Simulation summary

r2SCAN meta-GGA run on indium(III) phosphide, P antisite on the In site paired with In-site Mg, charge +1, Cs symmetry, local vibrational mode: the 2nd highest of 12 found about its light atoms (remark: further local modes may be missing) finished: share of the mode's kinetic energy (on the defect's P) = 0.58, share of the mode's kinetic energy (on a P 2.27 Å from the defect's P, the highest in share of 3 such) = 0.14, share of the mode's kinetic energy (on a P 2.27 Å from the defect's P, the 2nd highest in share of 3 such) = 0.07, share of the mode's kinetic energy (on a P 2.27 Å from the defect's P, the 3rd highest in share of 3 such) = 0.07, share of the mode's kinetic energy (on a P 2.23 Å from the defect's P) = 0.04, share of the mode's kinetic energy (on the defect's Mg) = 0.03